DFT results

| compound | symmetry | method | formation energy [eV per atom] |
|---|---|---|---|
| Pd$_{3}$Mg$_{2}$Sc$_{3}$ | P4mm | r2SCAN | -0.66 |
| TiGeO3 | R-3 | r2SCAN | -2.45 |
| RuZrSi | P$\bar{6}$2m | r2SCAN | -0.99 |
| HfY$_{2}$O$_{5}$ | Pnma | r2SCAN | -3.84 |